Relaxed structures from a DFT study of 4H-SiC (P63mc) with S on 2.78% of the C sites (1.3×10²¹ cm⁻³); periodic array of neutral dopants, site beside 4 Si (hexagonal), at the undoped r2SCAN lattice

They can include metastable forms, forms that only their symmetry keeps from distorting, and reference structures, such as a clean host or a free molecule. Many lattices were held, and may come from another functional.

A doped cell (35 C, 1 S and 36 Si atoms), relaxed in r2SCAN on the undoped crystal's lattice:
72
Lattice="9.2335 0 0 -4.6167 7.9964 0 0 0 10.0772" pbc="T T T"
Si 4.617 2.665 0.015
Si 0 5.331 0.001
S 0 0 1.89
C 3.101 0.012 1.882
C 6.132 0.012 1.882
C 1.561 2.68 1.882
C 4.617 2.665 1.9
C 7.672 2.68 1.882
C 0 5.331 1.882
C 3.077 5.305 1.882
C 6.157 5.305 1.882
Si 3.085 1.781 2.525
Si 6.148 1.781 2.525
Si -1.531 4.447 2.522
Si 1.531 4.447 2.522
Si 4.617 4.434 2.525
Si 0 7.098 2.522
Si 0 2.065 2.614
Si -2.829 6.964 2.614
Si 2.829 6.964 2.614
C 0 1.798 4.44
C 3.076 1.776 4.418
C 6.157 1.776 4.418
C -1.54 4.442 4.413
C 1.54 4.442 4.413
C 4.617 4.444 4.418
C -3.06 7.098 4.44
C 0 7.109 4.413
C 3.06 7.098 4.44
Si 0 0 5.026
Si 4.617 2.665 5.043
Si 0 5.331 5.042
Si 3.094 0.006 5.056
Si 6.139 0.006 5.056
Si 1.552 2.677 5.056
Si 7.681 2.677 5.056
Si 3.075 5.314 5.056
Si 6.159 5.314 5.056
C 0 0 6.919
C -1.542 2.673 6.931
C 1.542 2.673 6.931
C 4.617 2.665 6.931
C -3.073 5.324 6.931
C 0 5.331 6.928
C 3.073 5.324 6.931
C -1.53 7.995 6.931
C 1.53 7.995 6.931
Si 1.557 0.899 7.525
Si 7.677 0.899 7.525
Si 4.617 6.199 7.525
Si 4.617 0.893 7.566
Si 0 3.557 7.56
Si 3.082 3.552 7.566
Si 6.152 3.552 7.566
Si -1.536 6.218 7.56
Si 1.536 6.218 7.56
C 1.558 0.899 9.423
C 7.676 0.899 9.423
C 4.617 6.198 9.423
C 4.617 0.891 9.456
C 0 3.553 9.453
C 3.08 3.553 9.456
C 6.154 3.553 9.456
C -1.54 6.22 9.453
C 1.54 6.22 9.453
Si 0 0 9.776
Si -1.542 2.673 10.072
Si 1.542 2.673 10.072
Si -3.072 5.325 10.072
Si 3.072 5.325 10.072
Si -1.531 7.995 10.072
Si 1.531 7.995 10.072

A doped cell (35 C, 1 S and 36 Si atoms), relaxed in r2SCAN on the undoped crystal's lattice:
72
Lattice="9.2335 0 0 -4.6167 7.9964 0 0 0 10.0772" pbc="T T T"
Si 1.537 2.666 0.001
Si 4.618 2.666 0.001
Si -1.539 7.995 0.001
C 0.018 0.011 1.859
C 3.078 0.001 1.886
C 6.137 0.011 1.859
C -1.539 2.666 1.888
C 1.539 2.665 1.886
C 4.616 2.665 1.886
C -3.077 5.331 1.888
C -0.001 5.331 1.888
C 3.078 5.31 1.859
Si 3.078 7.108 2.246
Si 0 1.785 2.509
Si 3.078 1.777 2.516
Si 6.155 1.785 2.509
Si -1.539 4.442 2.521
Si 1.532 4.438 2.509
Si 4.624 4.438 2.509
Si -3.071 7.104 2.509
Si -0.007 7.104 2.509
C 0.002 1.803 4.406
C 3.078 1.777 4.407
C 6.154 1.803 4.406
C -1.539 4.442 4.414
C 1.517 4.427 4.406
C 4.639 4.427 4.406
C -3.054 7.097 4.406
C -0.024 7.097 4.406
S 3.078 7.108 4.432
Si -1.539 2.676 5.049
Si -3.069 5.326 5.049
Si -0.009 5.326 5.049
Si 3.078 0.013 5.053
Si 0.256 0.148 5.149
Si 5.9 0.148 5.149
Si 1.55 2.659 5.053
Si 4.606 2.659 5.053
Si 3.078 5.035 5.149
C -1.539 2.667 6.927
C 1.536 2.667 6.937
C 4.62 2.667 6.937
C -3.076 5.33 6.927
C -0.002 5.33 6.927
C -1.539 7.993 6.937
C 0.01 0.006 6.961
C 6.146 0.006 6.961
C 3.078 5.32 6.961
Si 1.557 0.899 7.57
Si 4.599 0.899 7.57
Si 7.695 0.898 7.559
Si 3.078 3.533 7.57
Si 0.001 3.554 7.56
Si 6.155 3.554 7.56
Si -1.539 6.22 7.56
Si 1.531 6.215 7.559
Si 4.625 6.215 7.559
C 7.695 0.893 9.446
C 1.535 6.217 9.446
C 4.62 6.217 9.446
C 1.55 0.895 9.453
C 4.606 0.895 9.453
C 3.078 3.541 9.453
C 0 3.554 9.453
C 6.156 3.554 9.453
C -1.539 6.22 9.453
Si 0.013 0.007 10.04
Si 6.143 0.007 10.04
Si 3.078 5.316 10.04
Si -1.539 2.669 10.073
Si -3.075 5.329 10.073
Si -0.003 5.329 10.073

A doped cell (35 C, 1 S and 36 Si atoms), relaxed in r2SCAN on the undoped crystal's lattice:
72
Lattice="9.2335 0 0 -4.6167 7.9964 0 0 0 10.0772" pbc="T T T"
Si -0.002 5.33 0.003
C 0.015 0.009 1.847
C 3.078 0.003 1.881
C 6.14 0.008 1.863
C 1.541 2.665 1.881
C 4.622 2.669 1.877
C 7.69 2.669 1.877
C 0.002 5.333 1.896
C 3.076 5.314 1.863
C 6.156 5.326 1.877
Si 3.08 7.11 2.282
Si -0.004 1.786 2.506
Si 3.083 1.781 2.512
Si 6.156 1.786 2.508
Si -1.541 4.442 2.521
Si 1.532 4.432 2.528
Si 4.624 4.439 2.508
Si -3.072 7.101 2.506
Si -0.013 7.109 2.528
C -0.028 1.827 4.37
C 3.115 1.799 4.384
C 6.149 1.792 4.41
C -1.545 4.44 4.414
C 1.522 4.407 4.42
C 4.626 4.43 4.41
C -3.049 7.06 4.371
C -0.039 7.112 4.42
S 3.143 7.146 4.445
Si -1.534 2.67 5.039
Si 4.615 2.665 5.037
Si -3.072 5.335 5.039
Si -0.007 5.327 5.043
Si 3 0.055 5.083
Si 5.945 0.105 5.118
Si 1.547 2.57 5.084
Si 3.062 5.097 5.117
Si 0.518 0.3 5.261
C 6.143 0.009 6.948
C -1.534 2.667 6.924
C 4.617 2.666 6.929
C -3.075 5.336 6.924
C -0.005 5.329 6.925
C 3.079 5.316 6.948
C 1.544 2.706 6.964
C -1.502 7.982 6.963
C 4.594 7.984 7.001
Si 1.56 0.902 7.49
Si 4.606 0.893 7.584
Si 7.694 0.894 7.559
Si 3.076 3.543 7.584
Si 0.007 3.561 7.565
Si 6.159 3.557 7.552
Si -1.53 6.223 7.564
Si 1.526 6.212 7.554
Si 4.62 6.218 7.559
C 1.556 0.899 9.433
C 7.692 0.895 9.448
C 6.158 3.556 9.441
C 1.539 6.22 9.446
C 4.621 6.215 9.448
C 4.614 0.9 9.46
C 3.086 3.547 9.461
C -0.001 3.557 9.458
C -1.537 6.219 9.458
Si 0.025 0.015 10.028
Si 6.147 0.01 10.047
Si 3.082 5.319 10.047
Si 3.072 0.006 10.071
Si -1.541 2.672 10.069
Si 1.541 2.658 10.071
Si 4.626 2.672 10.075
Si -3.074 5.327 10.069
